First-principles data

reaction Ru(acac)2(CO)2* + H* → Ru(acac)(CO)2* + Hacac* on Ru(0001) precovered with 5.0 H per nm², 1.59 nm² cell, Hacac: acetylacetone (enol), acac: acetylacetonate
functional: RPBE//rev-vdW-DF2
remark: the search may have missed a lower arrangement of the layer; only an estimate, as no saddle converged
Ea relative to separately adsorbed reactants: 1.25 eV

monoclinic HfO2 (space group P21/c), W on Hf's site, charge -2, spin 1, about C1 symmetry, nucleus: Hf with 7 O at 2.01 to 2.27 Å, 3.19 Å from the atom with the most spin
functional: r2SCAN on HSE06 geometries
remark: hardly checked against measurements for such a metal; this charge is never the stable one; the isotropic part lacks core polarization
¹⁷⁷Hf isotropic hyperfine parameter a_iso: 10.6 MHz
axial hyperfine constant b of hafnium-177 with A∥ = a + 2b: 0.26 MHz

the reaction Al(CH3CH(CH2)CH3)2(Me-amd)* → Al(CH3CH(CH2)CH3)(Me-amd)* + CH3CH(CH2)CH3* on Al/Ir-terminated IrAl(110), Me-amd: N,N'-dimethylacetamidinate
functional: rev-vdW-DF2
remark: this method puts whole depositions too far uphill
ΔE of reaction with adsorbates at infinite separation: -0.58 eV

In–N bond rupture by aqueous HF2⁻ attack on the [In(OH)3–NH2]⁻ cluster used to model InN in alkali, 3 further explicit waters, etchant at 1 mol/L, a path on which the metal first binds the new group
functional: r2SCAN-D4/SMD//B3LYP-D4
remark: this method missed its lab check; the change with temperature is unreliable; continuum solvation is poor at so high a charge; the metal has fewer neighbors than in many solids, so may react far more easily than its film; the metal may hold too few waters; ωB97M-V's barriers on metals are below measured ones
log10(k_Eyring/s⁻¹) per bond at 80 °C with 1 mol/L etchant: 8.4

clean NiSi(010) surface (indexed in Pnma with b as the shortest axis), C atom (bonded to H, 2 C and Pt) of intact adsorbed Pt(MeCp)Me3, coverage 0.89 per nm²
functional: r2SCAN ΔSCF on r2SCAN+rVV10 geometries
remark: not checked against measurements; the thin slab distorts; the surface is metastable, as it has a lower form; partly dissociated, with a bond stretched by over 18%; at best metastable, as a reacted form is lower
core-level C 1s binding-energy shift (relative to C bonded to H, 2 C and Pt in gaseous Pt(MeCp)Me3, 1.41, 1.43 and 2.33 Å from its heavy neighbours, after adding the adsorbate-free surface's work function): -1.25 eV
initial-state part of the C 1s shift (relative to C bonded to H, 2 C and Pt in gaseous Pt(MeCp)Me3, 1.41, 1.43 and 2.33 Å from its heavy neighbours, after adding the adsorbate-free surface's work function): 0.90 eV
final-state (screening) part of the C 1s shift (relative to C bonded to H, 2 C and Pt in gaseous Pt(MeCp)Me3, 1.41, 1.43 and 2.33 Å from its heavy neighbours, after adding the adsorbate-free surface's work function): -2.15 eV

gas-phase dissociation InCl2(OEt) → InCl2 + OEt
functional: CCSD(T)//ωB97X-D3(BJ)
remark: not checked against measurements; a structure keeps a stray imaginary mode
bond dissociation energy at 0 K: 3.03 eV

Li2RhAl (space group F-43m)
functional: RPBE
remark: not checked against measurements
electron-phonon coupling strength λ: 0.274
electron–phonon transport coupling parameter: 0.284
ωln (log-averaged phonon frequency): 19.1 meV

bare amorphous InGaZnO4, intact adsorbed ZnEt2, coverage 0.86 per nm²
functional: r2SCAN on r2SCAN+rVV10 geometries
remark: one small patch, and a learned potential made the glass; at best metastable, as a reacted form is lower
E_vac(with adsorbate) − E_vac(without adsorbate): -0.70 eV

isolated neutral Pd–Ta atom pair, lowest electronic state found, head-on collision, by centre-of-mass energy
functional: scalar-relativistic ωB97M-V
remark: not checked against measurements; lacks spin-orbit coupling, which matters here
internuclear separation at closest approach for E = 1 eV: 1.857 angstrom
internuclear separation at closest approach for E = 3 eV: 1.767 angstrom
internuclear separation at closest approach for E = 10 eV: 1.605 angstrom
internuclear separation at closest approach for E = 30 eV: 1.411 angstrom
internuclear separation at closest approach for E = 100 eV: 1.171 angstrom

Au adatom on substrate-free graphene with a 5/7-ring tilt grain boundary of misorientation 21.8°, where it lands
functional: r2SCAN+rVV10
net Bader charge of Au: -0.06 e
shortest Au–C distance d_min: 2.18 angstrom

CHCHCHO* → CHCHCO* + H* on Cu(111)
functional: harmonic transition-state theory on RPBE//rev-vdW-DF2
log10 kf(200 °C) in s⁻¹: 4.6
log10 kf(300 °C) in s⁻¹: 6.1
log10 kf(400 °C) in s⁻¹: 7.2
log10 of the reverse rate constant in s⁻¹ at 300 °C, per site at unit coverages: 9.3

amorphous In-Ga-Zn oxide (In:Ga:Zn = 2:1:1), O atom (bonded to 1 In, 1 Ga and 1 Zn; 2.46 Å from the defect) at interstitial H (charge -1; as H on metal; nearest metals Zn at 1.5 Å, Ga at 2.1 Å, In at 2.6 Å, In at 3.2 Å and Ga at 3.5 Å)
functional: HSE06 on r2SCAN geometries
remark: such values missed their lab check; a learned potential made the glass; usually not the lowest form at this charge
¹⁷O C_Q: 4.03 MHz

product complex of the gas-phase ligand exchange Cu(Me-amd) + Si2H6 → CuH + CH3NC(CH3)N(CH3)SiH2SiH3, singlet; Me-amd: N,N'-dimethylacetamidinate
functional: PBE0-D3(BJ)//ωB97X-D3(BJ)
remark: not checked against measurements
enthalpy relative to the separated reactants at 298 K: -151.9 kJ/mol

surface reaction SiH3CH3(a) → CH3(a) + SiH3(a) on Si-terminated MnP-structured RhSi(011) (axes b < a < c)
functional: r2SCAN+rVV10//rev-vdW-DF2
remark: not checked against measurements
ΔE of reaction with adsorbates at infinite separation: -1.17 eV

alpha-quartz silicon(IV) oxide, phosphorus-vacancy pair (P(Si)–V(O)), charge -1, C1 symmetry, local vibrational mode: the highest of 2, mostly of atoms other than the defect's P, in a phonon gap
functional: r2SCAN meta-GGA
fractional contribution to the kinetic energy of the mode from one oxygen atom located 1.66 Å from the defect phosphorus: 0.25
fractional contribution of a nearby oxygen atom to the kinetic energy of the mode (greater of 2 such contributions): 0.17
fractional contribution to the kinetic energy of the mode from one oxygen atom located 1.67 Å from the defect phosphorus: 0.15
largest single-atom fractional contribution to the kinetic energy of the mode among 3 nearby silicon atoms: 0.11
normalized kinetic energy distribution (KED) weight of the Si atom contributing 2nd most to the mode out of 3 nearby: 0.08
fractional contribution of a nearby silicon atom to the kinetic energy of the mode (3rd highest of 3 such contributions): 0.06

aqueous H2O2 oxidation of the Si–H bond in the SiGe model cluster SiH(GeH3)F–H, 3 further explicit waters, etchant at 1 mol/L, multistep oxidation
functional: PBE0-D3(BJ)/SMD//B3LYP-D4
remark: this method missed its lab check; the change with temperature is unreliable
log10(k_Eyring/s⁻¹) per bond at 80 °C with 1 mol/L etchant: -2.0

hafnium(IV) silicate (space group I41/amd), oxygen divacancy (V(O)–V(O)), charge -3, spin 1/2, about C1 symmetry, nucleus: Hf with 6 O at 2.11 to 2.68 Å and 1 Hf at 3.06 Å, 3.06 Å from the atom with the most spin
functional: DD-PBE0 on HSE06 geometries
remark: hardly checked against measurements for such a metal; the orbital term is left out, and may be large; the isotropic part lacks core polarization
¹⁷⁷Hf isotropic hyperfine parameter a_iso: 99.3 MHz
axial hyperfine constant b of hafnium-177 with A∥ = a + 2b: 8.45 MHz

a single Ir adatom on Si(111), with one F on each top Si atom
functional: rev-vdW-DF2
remark: the same calculation in r2SCAN+rVV10 missed its lab check on metal adatoms; it lies within the top layers, so is no ordinary adatom; an idealized termination
energy change on adsorbing an isolated atom on the surface (negative if bound): -5.971 eV

amorphous Al2O3 with 7.2 OH per nm², C atom (bonded to 3 H and Si; C-Si 1.84 Å) of intact adsorbed SiMe2(NMe2)2, coverage 0.90 per nm²
functional: r2SCAN+rVV10
remark: one small patch, and a learned potential made the glass; the surface is metastable, as it has a lower form
bond length d(C-H): 1.09 angstrom
height relative to the topmost heavy atom of the surface before adsorption: 0.2 angstrom

antipolar Pbca ZrO2 (010) slab in vacuum (2 cation layers), indexed on a 10.1 × 5.3 × 5.1 Å cell, bare
functional: r2SCAN+rVV10
remark: not checked against measurements; the film left that phase as it relaxed, and what it became depends on the search
ECoN in cation layer 1 from the surface (mean of both sides): 5.2

one silver atom incorporated on the cobalt sublattice of CoSi at 3.0 Å below the Co/Si-terminated (100) face
functional: rev-vdW-DF2
remark: this method missed its lab check on pure metals; the clean slab may be magnetic
incorporation energy of Ag in place of Co with respect to crystalline Ag and ferromagnetic crystalline Co: 2.56 eV

ferroelectric lithium metatantalate (space group R3c), germanium incorporated on the lithium sublattice, with the pure elements as reservoirs
functional: r2SCAN with HSE06 band edges
remark: not checked against measurements
defect formation energy at mid-gap: 1.05 eV
most stable charge state with the Fermi level at midgap: 3 e

reactant complex of the gas-phase protolysis WH2Cp2 + HI → WHCp2I + H2, singlet
functional: ωB97X-D3(BJ)
H–H distance (bond formed in the reaction): 1.64 angstrom
Mayer bond index for the H-H bond formed by the reaction: 0.05

free-standing TiO2(100) thin film (rutile, P42/mnm, 6 cation layers), 2×2 cell, with 2 × (O added as a peroxide) on each face per 54 Å² cell
functional: one-shot HSE06 on r2SCAN+rVV10 orbitals and geometries
remark: not checked against measurements; these methods wrongly put other TiO2 phases below rutile
energy relative to bulk rutile (P42/mnm) and isolated O2 at 0 K: 318.2 meV per cation

amorphous InGaZnO_x (In/Ga/Zn molar ratio 5/1/6), In atom (with a share of the trapped electrons; neighbours O at 2.09, 2.17, 2.19 and 2.38 Å; nearest metal In at 2.78 Å; 2.77 Å from the defect) at interstitial H (charge -1; as a hydroxyl; nearest metals Zn at 2.4 Å, In at 2.6 Å, In at 2.8 Å, In at 2.9 Å and In at 3.1 Å)
functional: r2SCAN ΔSCF
remark: not checked against measurements; a learned potential made the glass; metals trap two of the electrons, and in HSE06 such forms are almost never as stable as charge +1; includes a lasting rearrangement of the glass; without the cell's charged background, about 0.2 eV higher per unit of positive charge
XPS chemical shift ΔEb of the In 3d level relative to its mean in the defect-free film: -0.11 eV

scandium-doped Hf0.5Zr0.5O2, monoclinic P21/c polymorph, 12.5% cation-site substitution, 3.12% of O sites vacant as compensation, stress-free, one quasi-random Hf14Zr14Sc4O62 cell
functional: HSE06 on r2SCAN+rVV10 geometries
remark: not checked against measurements
highest occupied level relative to that of the polar Pca2_1 phase, aligned at the anions: 0.03 eV
CBO with respect to the polar Pca21 phase, aligned at the anions: -0.22 eV

aluminum atom replacing tellurium in a free-standing 2H-MoTe2 monolayer
functional: r2SCAN+rVV10
remark: such values missed their lab check
charge-state transition level (1+/0) referenced to the VBM: -0.20 eV
charge-state transition level (1+/0) under the CBM: 1.37 eV
absolute (+1/0) transition level (vacuum level = 0): -5.27 eV
charge-state transition level (0/1-) referenced to the VBM: 0.52 eV
charge-state transition level (0/1-) under the CBM: 0.65 eV
absolute (0/-1) transition level (vacuum level = 0): -4.56 eV

the reaction Cu(cod)* → Cu(cyclo[CCH2CH2CHCHCH2CH2CH])* + H* on Al-terminated θ-CuAl2(001), cod: 1,5-cyclooctadiene
functional: harmonic transition-state theory on optB88-vdW//rev-vdW-DF2
remark: the same calculation in rev-vdW-DF2 missed its lab check on barriers
log10 kf(200 °C) in s⁻¹: 3.3
log10 kf(300 °C) in s⁻¹: 5.1
log10 kf(400 °C) in s⁻¹: 6.4

lanthanum-doped HfO2 in the polar Pca2_1 phase, La on 6.25% of cation sites with compensating V_O on 1.56% of O sites, stress-free, one quasi-random Hf30La2O63 cell
functional: DFT-LDA
remark: not checked against measurements
mean electronic dielectric constant: 5.14

2H-tungsten(IV) selenide, chlorine incorporated on the selenium sublattice
functional: DD-RSH-CAM
remark: not converged with the cell's size; this method missed its lab check on levels
zero-phonon line for hole capture in charge state 0: 1.22 eV
dFC (hole capture, initial charge state 0): 0.20 eV
mean energy of the phonons coupled to hole capture by a centre of charge 0: 20 meV
lower bound on the electron–phonon coupling strength (Huang–Rhys S) for hole capture at defect charge 0: 9.7
ΔEb (classical, nonradiative hole capture, q = 0): 1.32 eV
PL peak position for radiative hole capture by the 0 charge state: 1.02 eV

gas-phase dissociation AsH2(NHtBu) → AsH(NHtBu) + H
functional: ωB97M-V//ωB97X-D3(BJ)
remark: not checked against measurements
bond dissociation energy at 0 K: 2.83 eV

H-terminated Ge(100)-(2×1) (one H per dimer atom), N atom (in C6H18HfN3; bonded to 2 C and Hf; one of 3 alike) of the adsorbed product of the step Ge-H* + Hf(NMe2)4 → Ge-Hf(NMe2)3* + HNMe2, coverage 0.78 per nm²
functional: r2SCAN+rVV10
remark: the product may have lower forms
bond length d(N-C): 1.45 angstrom
bond length d(N-Hf): 2.00 angstrom
height relative to the topmost heavy atom of the surface before adsorption: 3.5 angstrom